Computed values

r2SCAN meta-GGA gives the (132) surface of Cd4HgTe5 (space group I-4, No. 82) a surface energy σ of 0.25 J/m2. r2SCAN+rVV10 predicts that orthorhombic silicon diselenide has a calculated density of 3.68 g/cm3, an energy relative to the most stable decomposition products of 15 meV atom⁻¹ and a cohesive energy of the solid of 3.90 eV per atom. Experiment gives it a density of 3.65 g/cm³. Experiment gives SiSe2 (phase not stated) a cohesive energy of 3.61 eV per atom (heats of formation). Boltzmann equation in r2SCAN+U predicts that Sr2Co(SeO3)3 (space group P-1) has a proportion of κ_lat due to intermode phonon tunnelling at room temperature (Boltzmann transport, r²SCAN+U) of 27.65 % and a mean phonon Γ/ω (r2SCAN+U, 300 K) of 4.0 %. r2SCAN+rVV10 gives Zn3HgTe4 (space group Pmn21, No. 31) a hydrostatic piezoelectric strain constant of 1.0 pC/N, a minimum principal strain per unit electric field along the polar axis of 0.1 pC/N, a maximum shear piezoelectric coefficient of 2.3 pC/N and a max. thickness-shear k² of 0.1 %. r2SCAN+rVV10 gives Zr3Ho4O12 (space group P-1, No. 2) (remark: 4f moments left out) a net magnetic moment μ of 0.00 Bohr magnetons per atom. a photodiode's simulation (drift-diffusion, with HSE06's gap and carriers and r2SCAN's spectrum) predicts that Mg2HgTe3 (space group Cc) has an efficiency-bandwidth product of 0.00 GHz and a quantum efficiency η at λ = 940 nm of 0.00 %. r2SCAN meta-GGA gives the (12-31) surface of Ti2Co12P7 (space group P-6) a surface energy σ of 1.93 J/m2. r2SCAN+rVV10 gives the (10-11) surface of Ta2Be3Zn (space group R-3m) a surface energy σ of 2.84 J/m2. Boltzmann equation in r2SCAN predicts that silver tellurite (space group P21/c, No. 14) has a mean relative phonon linewidth at room temperature (BTE, r2SCAN) of 16.63 %. r2SCAN meta-GGA gives the (201) surface of Al2W3Si4 (space group C2, No. 5) a work function Φ of 4.52 eV. r2SCAN+rVV10 predicts that MnFeGa2 (space group I4/mmm) has a ΔHf of -0.19 eV per atom. r2SCAN meta-GGA gives Pa3Ni2B2N3 (space group I4/mmm, No. 139) a calculated density of 11.73 g/cm3, an energy relative to the most stable decomposition products of 9 meV atom⁻¹, a cohesive energy of the solid of 6.76 eV per atom and a Fermi-level density of states of 0.46 per eV per atom.